Fe2Pt9Ag (P4/mmm, #123) by DFT (r2SCAN) -> magnetic polarization J 0.63 T, spin polarisation at the Fermi level -4 %
NaCd2PuO6 (R3, #146) by r2SCAN+U -> magnetic polarization J 0.085 T
Y5Sb3 (Pnma) by r2SCAN+rVV10 -> magnetic polarization J 0.037 T, spin polarisation at the Fermi level 3 %
LiCr3Cl8 (R-3m, #166) by r2SCAN+U+rVV10 -> magnetic polarization J 0.50 T, spin polarisation at the Fermi level 100 %
Cu2FeTi3(PO4)6 (P1) by r2SCAN+U -> magnetic polarization J 0.10 T, spin polarisation at the Fermi level 100 %
VNi4Pt (F-43m, #216) by DFT (r2SCAN) -> magnetic polarization J 0.17 T, spin polarisation at the Fermi level -15 %
NaYbSiO4 (Pnma, #62) by DFT (r2SCAN) -> magnetic polarization J 0.13 T
EuSi2O2N2 (P1, #1) by DFT (r2SCAN) -> magnetic polarization J 0.91 T
K3Cu2MgF9 (P4/mmm, #123) by DFT (r2SCAN) -> magnetic polarization J 0.12 T, spin polarisation at the Fermi level -100 %
RbNp2F8 (C2/m, #12) by DFT (r2SCAN) -> magnetic polarization J 0.47 T, spin polarisation at the Fermi level 100 %
Ti2VS6 (P-1) by r2SCAN+rVV10 -> magnetic polarization J 0.069 T, spin polarisation at the Fermi level 95 %
Cs2RbMnF6 (I4/m, #87) by r2SCAN+U -> magnetic polarization J 0.24 T
Y2HfInN (P4/mmm, #123) by DFT (r2SCAN) -> magnetic polarization J 0.091 T, spin polarisation at the Fermi level 15 %
Mn2PdPt3 (Pmc21) by DFT (r2SCAN) -> magnetic polarization J 0.002 T, spin polarisation at the Fermi level -8 %
Co3Sn2Se2 (R-3m, #166) by DFT (r2SCAN) -> magnetic polarization J 0.10 T, spin polarisation at the Fermi level 99 %
TlMgNpBr6 (P-31c, #163) by r2SCAN+rVV10 -> magnetic polarization J 0.15 T
Cr3FeP4 (Pm, #6) by DFT (r2SCAN) -> magnetic polarization J 0.26 T, spin polarisation at the Fermi level 46 %
Ba4Y2Cu5PdO14 (Fmmm, #69) by r2SCAN+U -> magnetic polarization J 0.041 T, spin polarisation at the Fermi level -30 %
Ba6PSe4 (Cmcm, #63) by r2SCAN+rVV10 -> magnetic polarization J 0.027 T, spin polarisation at the Fermi level 39 %
NbVS5 (P21/m, #11) by r2SCAN+rVV10 -> magnetic polarization J 0.13 T, spin polarisation at the Fermi level 65 %
Mn15O28 (P-1, #2) by r2SCAN+U -> magnetic polarization J 1.16 T
CsKTi2Br8 (P-1) by r2SCAN+U+rVV10 -> magnetic polarization J 0.054 T
Hf3Co8Ni (R3m, #160) by DFT (r2SCAN) -> magnetic polarization J 0.78 T, spin polarisation at the Fermi level -45 %
EuGa2Sb2O7 (R32) by DFT (r2SCAN) -> magnetic polarization J 0.41 T